r²SCAN predicts that NaMg4Pd5 [P4/mmm, No. 123] has a unscreened plasma energy of free electrons of 5.90 eV, a least unscreened plasma energy over polarisations of 5.46 eV, a lowest plasmon of 6.80 eV, a plasmonic quality −ε1/ε2 at 633 nm of 0.84, a sunlight absorbed by an opaque piece of 28 % and a daylight through a 10 nm film of 36 %.
r²SCAN gives TbB6 [Pm-3m, No. 221] a unscreened plasma energy of free electrons of 5.97 eV, a lowest plasmon of 1.96 eV, a width of clear window above plasmon of 0.27 eV, a sunlight absorbed by an opaque piece of 40 %, a daylight through a 10 nm film of 83 % and a mean interband ε2 from 800 to 2500 nm of 1.5.
r²SCAN predicts that Hf3Ir2Ga3 [P-62m, No. 189] has a unscreened plasma energy of free electrons of 3.66 eV, a least unscreened plasma energy over polarisations of 2.85 eV, a lowest plasmon of 17.70 eV, a plasmonic quality −ε1/ε2 at 633 nm of 0.02, a sunlight absorbed by an opaque piece of 39 % and a daylight through a 10 nm film of 21 %.
r²SCAN gives Zr3ZnC [Cmmm] a unscreened plasma energy of free electrons of 3.09 eV, a least unscreened plasma energy over polarisations of 2.02 eV, a lowest plasmon of 16.61 eV, a sunlight absorbed by an opaque piece of 46 %, a daylight through a 10 nm film of 28 % and a width of hyperbolic range of 0.00 eV.
r²SCAN predicts that Mg8PdGa2 [C2/m] has a unscreened plasma energy of free electrons of 5.10 eV, a least unscreened plasma energy over polarisations of 4.57 eV, a lowest plasmon of 12.24 eV, a plasmonic quality −ε1/ε2 at 633 nm of 0.64, a sunlight absorbed by an opaque piece of 27 % and a daylight through a 10 nm film of 14 %.
r²SCAN gives CaNiAs2 [I-4m2, No. 119] a unscreened plasma energy of free electrons of 4.94 eV, a least unscreened plasma energy over polarisations of 4.54 eV, a lowest plasmon of 15.56 eV, a sunlight absorbed by an opaque piece of 48 %, a daylight through a 10 nm film of 34 % and a width of hyperbolic range of 0.00 eV.
r²SCAN gives ScHfRuIr [F-43m] a unscreened plasma energy of free electrons of 2.87 eV, a lowest plasmon of 13.66 eV, a plasmonic quality −ε1/ε2 at 633 nm of 0.12, a sunlight absorbed by an opaque piece of 45 %, a daylight through a 10 nm film of 30 % and a mean interband ε2 from 800 to 2500 nm of 44.
r²SCAN gives DyRh2Ge2 [I4/mmm, No. 139] a unscreened plasma energy of free electrons of 4.17 eV, a least unscreened plasma energy over polarisations of 3.47 eV, a lowest plasmon of 15.35 eV, a plasmonic quality −ε1/ε2 at 633 nm of 0.04, a sunlight absorbed by an opaque piece of 44 % and a daylight through a 10 nm film of 30 %.
r²SCAN predicts that V2IrC [R-3m, No. 166] has a unscreened plasma energy of free electrons of 5.32 eV, a least unscreened plasma energy over polarisations of 3.04 eV, a lowest plasmon of 12.23 eV, a plasmonic quality −ε1/ε2 at 633 nm of 0.14, a sunlight absorbed by an opaque piece of 35 % and a daylight through a 10 nm film of 13 %.
r²SCAN gives Mg3Au8 [C2/m, No. 12] a unscreened plasma energy of free electrons of 6.78 eV, a least unscreened plasma energy over polarisations of 6.06 eV, a plasmonic quality −ε1/ε2 at 633 nm of 1.7, a sunlight absorbed by an opaque piece of 24 %, a daylight through a 10 nm film of 38 % and a width of hyperbolic range of 0.00 eV.
r²SCAN predicts that HfTaNiSi2 [C2/m, No. 12] has a unscreened plasma energy of free electrons of 2.83 eV, a least unscreened plasma energy over polarisations of 2.38 eV, a lowest plasmon of 19.88 eV, a sunlight absorbed by an opaque piece of 48 %, a daylight through a 10 nm film of 24 % and a width of hyperbolic range of 0.00 eV.
r²SCAN gives Ca3Cu4Zn4 [I-43m] a unscreened plasma energy of free electrons of 3.63 eV, a lowest plasmon of 10.92 eV, a plasmonic quality −ε1/ε2 at 633 nm of 1.4, a sunlight absorbed by an opaque piece of 28 %, a daylight through a 10 nm film of 44 % and a mean interband ε2 from 800 to 2500 nm of 58.
r²SCAN gives Pd3Pt2Zn2 [C2/m, No. 12] a unscreened plasma energy of free electrons of 4.43 eV, a least unscreened plasma energy over polarisations of 3.87 eV, a plasmonic quality −ε1/ε2 at 633 nm of 0.42, a sunlight absorbed by an opaque piece of 33 %, a daylight through a 10 nm film of 23 % and a width of hyperbolic range of 0.00 eV.
r²SCAN predicts that Y2MgZn4Al3 [P-4m2, No. 115] has a unscreened plasma energy of free electrons of 5.05 eV, a least unscreened plasma energy over polarisations of 4.85 eV, a lowest plasmon of 13.20 eV, a plasmonic quality −ε1/ε2 at 633 nm of 0.00, a sunlight absorbed by an opaque piece of 40 % and a daylight through a 10 nm film of 20 %.
r²SCAN predicts that Ni2CuAl [Fm-3m, No. 225] has a unscreened plasma energy of free electrons of 6.38 eV, a lowest plasmon of 16.38 eV, a plasmonic quality −ε1/ε2 at 633 nm of 0.48, a sunlight absorbed by an opaque piece of 36 %, a daylight through a 10 nm film of 33 % and a mean interband ε2 from 800 to 2500 nm of 20.
r²SCAN gives BaIrZn3 [Pm-3m, No. 221] a unscreened plasma energy of free electrons of 4.51 eV, a lowest plasmon of 12.16 eV, a sunlight absorbed by an opaque piece of 58 %, a daylight through a 10 nm film of 50 % and a mean interband ε2 from 800 to 2500 nm of 4.7.
r²SCAN predicts that LaScGa2Al2 [P-3m1, No. 164] has a unscreened plasma energy of free electrons of 3.64 eV, a least unscreened plasma energy over polarisations of 3.56 eV, a lowest plasmon of 13.82 eV, a plasmonic quality −ε1/ε2 at 633 nm of 0.07, a sunlight absorbed by an opaque piece of 42 % and a daylight through a 10 nm film of 22 %.
r²SCAN predicts that SrPdCuZn [R3m] has a unscreened plasma energy of free electrons of 5.46 eV, a least unscreened plasma energy over polarisations of 3.08 eV, a lowest plasmon of 6.87 eV, a plasmonic quality −ε1/ε2 at 633 nm of 1.3, a sunlight absorbed by an opaque piece of 32 % and a daylight through a 10 nm film of 52 %.
r²SCAN gives Pt9SnSb2 [P2/m, No. 10] a unscreened plasma energy of free electrons of 2.67 eV, a least unscreened plasma energy over polarisations of 1.94 eV, a lowest plasmon of 22.06 eV, a sunlight absorbed by an opaque piece of 44 %, a daylight through a 10 nm film of 11 % and a width of hyperbolic range of 0.00 eV.
r²SCAN gives Cu2NiSn [Pmmn] a unscreened plasma energy of free electrons of 6.45 eV, a least unscreened plasma energy over polarisations of 5.77 eV, a lowest plasmon of 15.02 eV, a plasmonic quality −ε1/ε2 at 633 nm of 0.33, a sunlight absorbed by an opaque piece of 35 % and a daylight through a 10 nm film of 36 %.
r²SCAN gives LiTaH4 [P4/mmm, No. 123] a unscreened plasma energy of free electrons of 3.16 eV, a least unscreened plasma energy over polarisations of 1.19 eV, a lowest plasmon of 7.56 eV, a plasmonic quality −ε1/ε2 at 633 nm of 0.06, a sunlight absorbed by an opaque piece of 56 % and a daylight through a 10 nm film of 38 %.
r²SCAN predicts that Sc4Ni2Ru [R-3m] has a unscreened plasma energy of free electrons of 3.94 eV, a least unscreened plasma energy over polarisations of 3.86 eV, a lowest plasmon of 13.05 eV, a sunlight absorbed by an opaque piece of 45 %, a daylight through a 10 nm film of 35 % and a width of hyperbolic range of 0.00 eV.
r²SCAN predicts that Ag2GaS3 [Imm2, No. 44] has a unscreened plasma energy of free electrons of 1.94 eV, a least unscreened plasma energy over polarisations of 1.55 eV, a lowest plasmon of 1.71 eV, a width of clear window above plasmon of 0.00 eV, a sunlight absorbed by an opaque piece of 70 % and a daylight through a 10 nm film of 91 %.
r²SCAN gives Mg2CrTiN4 [P2/m, No. 10] a unscreened plasma energy of free electrons of 1.65 eV, a least unscreened plasma energy over polarisations of 0.73 eV, a lowest plasmon of 9.72 eV, a sunlight absorbed by an opaque piece of 69 %, a daylight through a 10 nm film of 58 % and a width of hyperbolic range of 0.23 eV.
r²SCAN predicts that Sc2Pd2Ga3Ge [Cm, No. 8] has a unscreened plasma energy of free electrons of 3.47 eV, a least unscreened plasma energy over polarisations of 2.50 eV, a lowest plasmon of 14.09 eV, a sunlight absorbed by an opaque piece of 45 %, a daylight through a 10 nm film of 23 % and a width of hyperbolic range of 0.00 eV.
r²SCAN gives Yb2Ru2O7 [Fd-3m] a unscreened plasma energy of free electrons of 0.79 eV, a sunlight absorbed by an opaque piece of 75 %, a daylight through a 10 nm film of 62 % and a mean interband ε2 from 800 to 2500 nm of 4.1.
r²SCAN gives Y7In [Fm-3m, No. 225] a unscreened plasma energy of free electrons of 2.13 eV, a lowest plasmon of 11.81 eV, a plasmonic quality −ε1/ε2 at 633 nm of 0.73, a sunlight absorbed by an opaque piece of 39 %, a daylight through a 10 nm film of 37 % and a mean interband ε2 from 800 to 2500 nm of 46.
r²SCAN gives MoIr3Al2 [P4/mmm, No. 123] a unscreened plasma energy of free electrons of 5.14 eV, a least unscreened plasma energy over polarisations of 4.94 eV, a sunlight absorbed by an opaque piece of 44 %, a daylight through a 10 nm film of 17 %, a width of hyperbolic range of 0.00 eV and a mean interband ε2 from 800 to 2500 nm of 21.
r²SCAN gives NiPd5As4 [C2/m, No. 12] a unscreened plasma energy of free electrons of 4.43 eV, a least unscreened plasma energy over polarisations of 3.87 eV, a lowest plasmon of 16.75 eV, a plasmonic quality −ε1/ε2 at 633 nm of 0.52, a sunlight absorbed by an opaque piece of 35 % and a daylight through a 10 nm film of 28 %.
r2SCAN+rVV10 gives Nb2PdS6 [C2/m] a unscreened plasma energy of free electrons of 1.68 eV, a least unscreened plasma energy over polarisations of 0.24 eV, a lowest plasmon of 21.88 eV, a sunlight absorbed by an opaque piece of 65 %, a daylight through a 10 nm film of 40 % and a width of hyperbolic range of 0.26 eV.
r²SCAN gives BaZn11 [I41/amd, No. 141] a unscreened plasma energy of free electrons of 3.96 eV, a least unscreened plasma energy over polarisations of 3.64 eV, a lowest plasmon of 11.44 eV, a plasmonic quality −ε1/ε2 at 633 nm of 0.51, a sunlight absorbed by an opaque piece of 29 % and a daylight through a 10 nm film of 11 %.
r²SCAN gives Ti3Pd2Si3 [Cmcm, No. 63] a unscreened plasma energy of free electrons of 2.74 eV, a least unscreened plasma energy over polarisations of 2.40 eV, a lowest plasmon of 18.35 eV, a sunlight absorbed by an opaque piece of 46 %, a daylight through a 10 nm film of 25 % and a width of hyperbolic range of 0.00 eV.